When C on N's site in a stack of amorphous HfO2 and amorphous SiO2 between TiN(001) electrodes with 1.7 more O per nm² (in the electrode's outer plane at interface 1 (with the amorphous HfO2), at a site bonded to 5 Ti, 8.6×10¹³ per cm²) is calculated with hybrid DFT (HSE06) (remark: one site in one model; only its sign was checked against measurements), the shift in electron barrier height (positive if the EWF increases) is -0.01 eV.